Relaxed structures from a DFT study of randomly placed Ru atoms on Ti sites in TiSi2 (Fddd); 11.9 per 100 lattice sites, or 36% of the Ti sites

They can include metastable forms, forms that only their symmetry keeps from distorting, and reference structures, such as a clean host or a free molecule. Many lattices were held, and may come from another functional. Learned potentials proposed many of the starting structures, and made any amorphous part.

A periodic cell (25 Ru, 140 Si and 45 Ti atoms), relaxed in PBEsol with the lattice free:
210
Lattice="-4.6003 -12.0962 4.2657 4.6004 4.0663 12.8947 -11.4982 8.08 4.314" pbc="T T T"
Si -1.153 -3.27 2.172
Ti -3.443 -2.01 2.204
Si -1.128 -0.712 2.166
Si -3.444 0.738 2.174
Si -4.606 -10.766 4.226
Ru -4.58 -8.088 4.245
Ru 0.094 0.053 4.217
Si -2.322 -6.784 4.296
Si -4.565 -5.345 4.266
Ru -6.877 -4.107 4.282
Ti -2.341 -4.008 4.301
Si -4.635 -2.758 4.325
Si -6.876 -1.253 4.315
Si -2.333 -1.323 4.329
Ti -4.601 0.051 4.319
Si -6.897 1.296 4.319
Si -2.3 1.361 4.272
Si -9.142 2.692 4.293
Si -4.641 2.782 4.335
Ti -6.908 4.047 4.284
Si -9.199 5.345 4.312
Ru -5.722 6.043 6.334
Ti -5.735 -10.054 6.389
Si -3.496 -8.752 6.435
Si -8.04 -8.716 6.367
Si -10.309 -7.378 6.366
Si -5.77 -7.385 6.379
Ti -8.029 -6.088 6.377
Ru -3.521 -6.08 6.427
Si -10.329 -4.797 6.408
Si -1.151 -4.696 6.409
Si -8.054 -3.383 6.419
Ti -10.353 -2.019 6.43
Ti -1.133 -1.991 6.439
Si -12.673 -0.734 6.419
Si -10.371 0.733 6.449
Si -1.121 0.736 6.404
Si -8.043 4.803 6.405
Si -5.778 -4.793 6.451
Si -3.459 -3.316 6.459
Ru -5.751 -2 6.457
Si -8.036 -0.721 6.461
Si -3.428 -0.654 6.451
Si -5.723 0.771 6.477
Ti -12.68 2.01 6.468
Ru -8.026 2.104 6.477
Ti -3.401 2.057 6.457
Ru 1.184 2.076 6.468
Si -10.397 3.36 6.485
Si -5.692 3.371 6.463
Si -1.155 3.392 6.509
Si -3.453 4.698 6.469
Ti -10.295 6.108 6.466
Ru -13.784 -4.05 8.447
Si -9.236 -6.763 8.492
Si -11.474 -5.32 8.542
Si -6.885 5.367 8.538
Si -4.584 -9.309 8.55
Ru -6.901 -8.045 8.561
Ti -2.354 -8.028 8.61
Si -6.879 -5.344 8.571
Si -2.346 -5.339 8.562
Ti -4.62 -4.054 8.586
Ti -9.203 -4.007 8.586
Si -11.514 -2.74 8.589
Si -6.883 -2.747 8.577
Si -2.317 -2.698 8.564
Si -13.757 -1.308 8.572
Si -9.202 -1.262 8.567
Si -4.631 -1.293 8.59
Si 0.06 -1.256 8.596
Ti -6.914 0.05 8.607
Ti -2.253 0.027 8.573
Ti -11.528 0.054 8.595
Si -9.192 1.312 8.598
Si -4.604 1.267 8.601
Si 0.034 1.264 8.605
Si -2.279 2.718 8.628
Si 2.301 2.707 8.623
Si -11.511 2.751 8.593
Si -6.935 2.773 8.63
Ti -9.172 4.111 8.561
Si -11.506 5.359 8.596
Si -9.176 6.828 8.584
Si -4.581 -6.706 8.654
Ru -4.615 4.114 8.663
Ru -0.058 4.076 8.707
Si -2.295 5.393 8.668
Si -14.933 -3.296 10.639
Ru -8.046 6.09 10.624
Ti -1.152 -6.063 10.723
Si -8.057 -4.736 10.704
Si -3.434 -4.702 10.715
Si -12.703 -4.625 10.705
Si -10.371 -3.261 10.748
Si -1.135 -3.301 10.688
Si -5.751 -3.245 10.732
Ti -8.094 -2.037 10.708
Ti -3.415 -1.974 10.727
Si -10.317 -0.663 10.698
Si -5.751 -0.684 10.737
Si -3.439 0.765 10.746
Ti -10.352 2.073 10.742
Si -10.342 4.807 10.707
Si -5.758 7.364 10.724
Si -3.46 -7.386 10.81
Ru -5.847 -6.133 10.786
Ru -12.64 -1.979 10.788
Ru 1.233 -1.962 10.771
Si -1.136 -0.655 10.757
Si -12.652 0.733 10.769
Si -8.075 0.783 10.773
Si 1.142 0.77 10.763
Ti -5.771 2.041 10.759
Ti -1.151 2.081 10.756
Si -8.066 3.332 10.753
Si 1.127 3.321 10.767
Si -3.455 3.351 10.758
Si -5.725 4.798 10.782
Si -1.143 4.829 10.803
Ti -3.47 6.127 10.751
Si -10.386 7.41 10.759
Si -7.988 8.773 10.786
Si -9.219 -5.336 12.826
Ti -2.281 -4.013 12.832
Si -4.604 -2.736 12.842
Si -0.012 -2.696 12.826
Si -6.915 -1.291 12.838
Ru -9.288 -0.045 12.838
Ti -11.492 4.075 12.842
Si -2.298 -6.739 12.894
Si -4.608 -5.281 12.853
Si -0.001 -5.34 12.856
Ru -11.563 -3.985 12.868
Ti -6.944 -4.016 12.856
Si -9.213 -2.672 12.894
Si -13.848 -2.621 12.913
Si -11.551 -1.26 12.914
Si -2.312 -1.283 12.879
Ti -4.611 0.029 12.896
Ru 0.015 0.033 12.915
Si -11.521 1.357 12.877
Si -6.895 1.375 12.9
Si -2.324 1.361 12.893
Si 2.258 1.394 12.917
Si -4.61 2.796 12.91
Si -0.01 2.826 12.929
Si -9.201 2.887 12.88
Ti -6.914 4.075 12.912
Ti -2.311 4.063 12.94
Ti 2.285 4.097 12.924
Si -9.174 5.434 12.875
Si -4.62 5.352 12.929
Si -0.027 5.359 12.948
Si -2.281 6.75 12.901
Si -6.901 6.77 12.919
Ti -9.177 8.072 12.914
Ti -4.605 8.076 12.901
Si -6.905 9.341 12.94
Si -1.143 -7.343 15.013
Ti -3.439 -6.011 15.033
Si -5.729 -4.754 14.993
Si -1.12 -4.709 15.01
Si -8.048 -3.262 15.013
Si -3.44 -3.278 14.982
Si 1.151 -3.303 14.986
Ti -5.749 -1.955 14.966
Ti -1.123 -2.035 14.998
Si -12.635 -0.706 15.039
Si -8.048 -0.652 15.013
Si -3.422 -0.696 15.026
Si 1.138 -0.738 15.038
Si -5.785 0.738 15.037
Si -1.15 0.739 15.036
Si -10.317 0.776 15.019
Ti -8.046 2.07 15.032
Si -10.345 3.321 15.023
Si -8.068 4.77 15.027
Si -3.437 7.389 15.034
Ti -10.348 -1.975 15.053
Ti -3.442 2.026 15.059
Si -1.143 3.248 15.077
Si -5.754 3.326 15.063
Si -3.447 4.722 15.071
Ru -5.728 6.081 15.065
Ru -1.154 6.114 15.135
Si -7.999 7.439 15.073
Si -5.76 8.812 15.089
Ti -8.055 10.125 15.107
Ru -4.559 -3.979 17.057
Si -6.901 -2.698 17.127
Si -2.269 -2.666 17.128
Si -4.604 -1.329 17.144
Ru -9.145 4.122 17.147
Si -2.323 -5.346 17.152
Si -9.204 -1.301 17.187
Ti -11.505 -0.002 17.165
Ru -6.852 -0.033 17.212
Si -9.206 1.292 17.157
Si -4.576 1.363 17.189
Si -6.892 2.781 17.176
Ti -4.571 4.058 17.216
Si -6.827 5.417 17.214
Si -9.212 6.772 17.216
Si -6.927 10.869 17.231
Ru -6.954 8.091 17.289
Ti -8.023 -2.072 19.31
Si -10.339 -0.725 19.311
Si -8.023 0.79 19.284
Ti -10.315 2.031 19.298

A periodic cell (25 Ru, 140 Si and 45 Ti atoms), relaxed in PBEsol with the lattice free:
210
Lattice="-11.5207 -4.0359 0.0132 2.3095 -12.1498 8.6151 -2.3075 8.0406 12.8364" pbc="T T T"
Si -5.722 -3.319 2.133
Ti -3.452 -2.031 2.146
Ti -10.351 -6.122 2.162
Si -8.058 -4.763 2.181
Si -10.368 -3.338 2.159
Si -1.164 -3.331 2.168
Ti -8.029 -2.079 2.164
Si -5.776 -0.753 2.159
Si -1.141 -0.756 2.157
Si -6.889 -6.764 4.235
Ti -9.159 -8.13 4.275
Ru -4.534 -7.915 4.254
Si -2.264 -6.711 4.339
Si -9.182 -5.354 4.328
Si -4.623 -5.367 4.299
Si 0.019 -5.391 4.274
Ti -11.491 -4.087 4.335
Ti -6.862 -4.071 4.308
Si -9.2 -2.774 4.305
Si -4.618 -2.749 4.3
Si 0.026 -2.744 4.303
Si -11.524 -1.306 4.3
Si -6.914 -1.32 4.318
Si -2.297 -1.271 4.312
Ti -4.617 -0.023 4.31
Si -2.29 1.277 4.286
Ru -2.35 -4.111 4.376
Ti -10.392 -10.09 6.449
Si -3.511 -8.869 6.417
Si -10.361 -7.389 6.429
Si -5.734 -7.432 6.428
Ru -7.921 -6.107 6.359
Si -5.738 -4.762 6.426
Si -1.131 -4.755 6.426
Si -8.081 -3.353 6.445
Si -8.067 -0.777 6.437
Si -5.732 0.649 6.432
Si -10.408 0.692 6.417
Si -1.156 0.719 6.437
Ti -3.447 2.026 6.44
Si -1.15 3.261 6.414
Si -8.072 -11.456 6.475
Ru -5.779 -10.145 6.511
Ti -1.227 -10.114 6.481
Si -8.078 -8.82 6.461
Si 1.134 -8.792 6.491
Si -1.167 -7.388 6.496
Ru -3.495 -6.062 6.47
Si -10.371 -4.732 6.477
Si -3.453 -3.319 6.491
Ti -5.736 -2.068 6.488
Ti -10.367 -2.039 6.467
Ti -1.129 -2.033 6.467
Si -3.433 -0.785 6.452
Si -2.318 -5.386 8.55
Si -4.674 1.319 8.522
Si -6.932 2.701 8.528
Ti -4.603 4.025 8.499
Si -9.211 -14.945 8.627
Si -2.285 -13.475 8.627
Ti 0.004 -12.151 8.616
Ti -9.186 -12.121 8.62
Si -6.899 -10.852 8.606
Si 0.001 -9.422 8.616
Si -9.211 -9.348 8.598
Si -4.646 -9.342 8.606
Ti -2.383 -8.113 8.594
Ti -6.922 -8.037 8.587
Si -4.656 -6.789 8.6
Si 0.003 -6.781 8.611
Si -9.2 -6.744 8.575
Si -6.947 -5.451 8.569
Si -11.481 -5.396 8.579
Ru -9.166 -4.143 8.601
Ru -4.718 -4.143 8.571
Ti -0.02 -4.029 8.577
Si -6.922 -2.756 8.574
Si -11.511 -2.703 8.572
Si -2.29 -2.718 8.632
Si -4.594 -1.288 8.63
Si -9.2 -1.235 8.566
Ru -2.236 -0.063 8.577
Ru -11.533 0.019 8.558
Ti -6.884 -0.044 8.59
Si -9.13 1.333 8.573
Si -2.301 2.788 8.56
Si -6.936 -13.465 8.667
Ru -4.634 -12.231 8.669
Si -2.311 -10.827 8.654
Si -5.805 4.714 10.644
Ti -8.063 -10.138 10.735
Ti 1.156 -10.133 10.74
Si -5.777 -8.916 10.72
Si -1.167 -8.795 10.737
Si -8.11 -7.408 10.722
Si -3.469 -7.415 10.75
Si 1.148 -7.367 10.739
Ru -10.466 -6.041 10.714
Ti -1.182 -6.035 10.721
Si -3.464 -4.769 10.694
Si -8.091 -4.731 10.749
Si -5.807 -3.4 10.705
Si -1.156 -3.369 10.737
Si -10.361 -3.298 10.708
Ti -8.065 -2.045 10.703
Si -10.356 -0.706 10.738
Si -5.769 -0.744 10.75
Si -1.174 -0.693 10.732
Si -12.577 0.652 10.726
Si -8.111 0.673 10.694
Si -3.423 0.724 10.71
Ti -10.341 2.003 10.715
Ru -5.686 2.001 10.662
Ti -1.123 2.003 10.696
Si -8.061 3.267 10.733
Si -3.429 3.316 10.655
Ru -3.543 5.972 10.702
Si -8.055 -12.881 10.774
Si -1.161 -11.462 10.781
Si -5.752 -11.419 10.758
Ti -3.5 -10.118 10.763
Si -10.359 -8.841 10.754
Ru -5.873 -6.01 10.756
Ru -3.517 -2.092 10.778
Si -6.891 -9.404 12.849
Si -6.884 -1.334 12.839
Si -11.53 1.268 12.846
Si -4.556 2.692 12.793
Ru -6.799 3.944 12.801
Ti -2.3 3.964 12.821
Si -9.235 5.336 12.835
Si -2.308 6.751 12.842
Ti -6.921 -12.162 12.923
Si -9.215 -10.884 12.904
Si -4.622 -10.906 12.927
Si -2.299 -9.461 12.883
Ru -9.057 -8.069 12.861
Ti -4.618 -8.099 12.876
Ti 0.01 -8.133 12.88
Si -6.859 -6.813 12.907
Si -2.303 -6.793 12.857
Si -9.269 -5.425 12.891
Si 0.011 -5.386 12.886
Si -4.612 -5.336 12.854
Ti -11.54 -4.068 12.867
Ru -6.931 -4.088 12.852
Ti -2.313 -4.09 12.859
Si -9.232 -2.823 12.854
Si -4.574 -2.758 12.898
Si -0.018 -2.757 12.855
Si -11.532 -1.398 12.888
Si -2.329 -1.325 12.878
Ru -9.118 -0.004 12.878
Ti -4.613 -0.008 12.856
Si -2.325 1.226 12.877
Si -6.835 1.341 12.858
Si -9.208 2.642 12.883
Ti -11.498 3.939 12.854
Si -4.553 5.272 12.869
Ru -10.386 -10.097 15.005
Ru -5.903 -10.091 14.98
Si -8.122 -8.782 15.043
Si -3.468 -8.829 14.993
Si -10.369 -7.403 15.01
Si -1.15 -7.419 14.985
Si -5.779 -7.348 15.042
Ti -3.488 -6.113 14.995
Si -10.375 -4.851 15.038
Si -5.759 -4.774 15.039
Si -1.184 -4.775 15.01
Si -3.514 -3.372 15.044
Si -8.022 -3.339 15.007
Ti -10.312 -2.092 15.037
Ti -1.171 -2.106 15.027
Ti -5.784 -2.032 15.024
Si -12.664 -0.765 14.996
Si -8.041 -0.78 15
Si -3.474 -0.825 15.032
Si -10.352 0.648 14.966
Si -1.126 0.592 15.041
Si -5.75 0.686 14.979
Ru -8.01 1.992 14.965
Ru -3.538 2.022 14.976
Si -5.735 3.366 14.993
Ti -8.062 -6.085 15.055
Si -0.007 -6.761 17.122
Si -2.265 -5.432 17.131
Si -9.241 -9.428 17.18
Ti -6.926 -8.141 17.2
Si -9.268 -6.852 17.183
Si -4.612 -6.874 17.156
Si -11.501 -5.425 17.201
Si -6.922 -5.4 17.201
Ti -9.189 -4.084 17.159
Ti -0.019 -4.108 17.181
Si -11.496 -2.813 17.175
Si -6.939 -2.837 17.175
Si -2.302 -2.788 17.2
Si -9.151 -1.326 17.187
Si -4.626 -1.32 17.152
Ti -2.33 -0.065 17.193
Ru -4.583 -4.122 17.267
Si -10.354 -8.916 19.311
Si -8.06 -7.44 19.335
Ti -5.756 -6.149 19.323
Si -3.494 -4.858 19.349
Si -8.022 -4.802 19.319
Si -1.186 -3.415 19.313
Ru -10.326 -6.1 19.372
Si -5.77 -3.42 19.367

A periodic cell (25 Ru, 140 Si and 45 Ti atoms), relaxed in PBEsol with the lattice free:
210
Lattice="-11.5023 0.0074 -4.2897 -2.3073 -12.1264 8.6186 -2.3079 8.0474 12.876" pbc="T T T"
Si -8.055 -0.699 -2.18
Si -10.315 0.75 -2.156
Ru -10.259 -2.031 -2.012
Si -11.484 -5.324 0.027
Ti -9.173 -4.06 0.022
Si -11.484 -2.801 0.036
Si -6.914 -2.736 0.001
Si -4.582 -1.321 0.003
Ti -11.493 0.012 0.027
Ru -6.951 0.001 -0.008
Ti -2.277 -0.014 0.044
Si -9.249 1.306 -0.015
Si -9.23 -1.279 0.064
Ru -10.262 -6.157 2.069
Si -8.038 -4.811 2.146
Si -5.76 -0.776 2.131
Ru -10.318 2.021 2.144
Si -12.68 3.376 2.145
Si -12.652 -7.357 2.157
Si -12.65 -4.741 2.186
Si -10.363 -3.296 2.175
Si -5.729 -3.318 2.158
Ti -8.06 -2.08 2.155
Ti -12.639 -2.003 2.17
Ti -3.46 -1.99 2.166
Si -10.355 -0.789 2.184
Si -1.141 -0.712 2.195
Si -12.64 0.674 2.167
Si -8.04 0.652 2.17
Si -3.451 0.718 2.18
Ru -5.782 2.025 2.171
Si -11.522 -9.364 4.309
Ti -9.191 -8.145 4.334
Si -11.476 -6.777 4.293
Si -6.917 -6.844 4.344
Si -9.213 -5.369 4.269
Si -4.607 -5.383 4.322
Ru -11.488 -4.111 4.319
Ti -6.938 -4.07 4.276
Ti -2.273 -4.068 4.312
Si -9.201 -2.762 4.318
Si -4.611 -2.753 4.297
Si -6.9 -1.289 4.287
Si -2.293 -1.329 4.321
Si -11.497 -1.238 4.315
Ti -9.178 0.014 4.322
Ti -4.609 -0.031 4.284
Si -11.495 1.312 4.305
Si -6.876 1.285 4.284
Si -2.303 1.309 4.327
Si -4.617 2.736 4.298
Si -9.227 2.775 4.279
Ti -6.911 4.006 4.299
Ti -11.533 4.104 4.289
Ru -5.703 -10.219 6.431
Si -10.361 -7.336 6.439
Ru -8.101 -6.06 6.36
Si -5.785 -4.755 6.43
Si -12.633 -3.312 6.413
Si -12.653 -0.73 6.425
Si -3.471 -0.719 6.439
Si -5.796 0.696 6.421
Ti -8.056 2.031 6.425
Si -10.35 3.333 6.444
Si -8.15 4.728 6.414
Si -8.102 -11.433 6.469
Ti -10.325 -10.08 6.482
Si -12.644 -8.827 6.458
Si -8.05 -8.824 6.515
Si -3.458 -8.81 6.472
Si -5.761 -7.385 6.509
Ti -12.614 -6.057 6.491
Ti -3.466 -6.096 6.492
Si -10.368 -4.722 6.493
Si -8.099 -3.316 6.461
Si -3.456 -3.348 6.453
Ti -5.8 -2.057 6.453
Ti -10.345 -1.996 6.468
Si -8.05 -0.758 6.473
Si -10.354 0.754 6.459
Ti -12.668 2.046 6.483
Ru -3.493 2 6.459
Si -5.779 3.294 6.454
Si -12.679 4.766 6.452
Si -13.771 -1.325 8.544
Ru -6.873 0.011 8.54
Si -2.301 -10.875 8.618
Si -6.856 -10.77 8.649
Si -13.806 -9.378 8.626
Si -4.583 -9.424 8.596
Ti -11.446 -8.093 8.61
Ru -6.916 -8.12 8.643
Ti -2.294 -8.093 8.596
Si -13.802 -6.782 8.613
Si -4.612 -6.787 8.635
Si -9.22 -6.75 8.57
Si -2.303 -5.38 8.631
Si -11.51 -5.337 8.645
Si -6.939 -5.348 8.557
Ti -4.665 -4.055 8.597
Ti -13.8 -4.042 8.624
Si -11.545 -2.752 8.569
Si -6.929 -2.739 8.623
Si -2.323 -2.729 8.564
Si -9.222 -1.336 8.627
Si -4.599 -1.299 8.551
Ti -11.478 -0.026 8.595
Ti -2.298 -0.001 8.58
Si -13.789 1.281 8.608
Si -9.203 1.283 8.571
Si -4.552 1.307 8.61
Si -11.505 2.74 8.619
Si -6.876 2.728 8.576
Si -2.318 2.757 8.596
Ti -13.802 4.022 8.617
Ti -4.613 4.045 8.601
Ru -9.2 4.069 8.634
Si -6.836 5.331 8.607
Si -2.355 5.315 8.588
Si -11.586 5.384 8.58
Si -9.198 6.705 8.557
Si -9.194 -9.407 8.659
Ru -9.268 -4.023 8.697
Si -13.801 6.709 8.656
Ti -3.454 -10.119 10.745
Si -5.749 -8.807 10.745
Si -12.69 -7.39 10.732
Ti -5.815 -6.048 10.736
Si -8.061 -4.838 10.722
Si -3.456 -4.742 10.747
Si -5.765 -3.296 10.741
Ru -12.616 -2.032 10.717
Ti -3.468 -2.031 10.693
Si -10.328 -0.677 10.724
Si -5.716 -0.67 10.691
Si -12.66 0.695 10.723
Si -8.031 0.699 10.733
Ti -10.313 1.994 10.746
Si -8.04 3.294 10.747
Ti -8.068 6.07 10.725
Si -10.344 -8.785 10.771
Si -8.02 -7.391 10.762
Si -3.457 -7.388 10.769
Ru -10.344 -6.072 10.756
Si -12.672 -4.746 10.774
Si -10.345 -3.351 10.769
Ru -8.031 -1.944 10.762
Si -3.474 0.706 10.754
Ti -5.789 1.993 10.755
Si -12.635 3.29 10.754
Si -3.49 3.259 10.767
Si -10.325 4.74 10.769
Si -5.822 4.687 10.75
Si -5.775 7.314 10.771
Ru -3.525 6.073 10.855
Si -11.537 1.229 12.838
Ti -4.648 -8.085 12.909
Si -11.489 -6.794 12.88
Si -6.954 -6.821 12.912
Si -9.216 -5.365 12.913
Si -13.819 -5.307 12.877
Si -4.633 -5.348 12.889
Ti -6.946 -4.063 12.865
Ti -11.509 -4 12.923
Si -9.198 -2.781 12.894
Si -13.796 -2.668 12.927
Si -4.629 -2.739 12.872
Si -6.897 -1.399 12.882
Si -11.566 -1.339 12.927
Ti -13.831 -0.08 12.869
Ru -4.605 -0.096 12.865
Ru -9.26 -0.039 12.873
Si -6.89 1.268 12.894
Si -9.217 2.682 12.904
Si -4.588 2.745 12.885
Ru -6.876 4.001 12.912
Si -4.549 5.325 12.937
Ti -12.712 -6.054 15.012
Ti -3.482 -6.053 15.047
Si -5.759 -4.764 15.023
Si -14.982 -4.745 15.01
Si -8.089 -3.316 15.026
Si -3.478 -3.316 14.994
Ru -5.835 -2.023 15.024
Si -12.645 -0.728 15.046
Si -3.529 -0.694 15.026
Si -5.761 0.681 15.037
Ti -8.051 1.926 15.041
Ti -3.473 1.976 15.033
Si -5.771 3.245 15.047
Si -5.78 -7.334 15.067
Ru -8.101 -6.04 15.086
Si -10.393 -4.788 15.058
Si -12.701 -3.366 15.085
Ru -15.045 -2.13 15.097
Ti -10.379 -2.086 15.058
Si -8.122 -0.762 15.069
Si -10.308 0.627 15.065
Si -3.479 4.674 15.058
Ru -4.553 -3.942 17.07
Ru -13.798 -4.139 17.181
Ti -9.175 -4.089 17.205
Si -11.496 -2.755 17.209
Si -6.904 -2.793 17.159
Si -4.611 -1.379 17.179
Si -9.196 -1.324 17.239
Ti -6.913 -0.06 17.228
Si -4.614 1.23 17.194
Si -6.894 -5.39 17.25
Si -5.727 -3.473 19.352
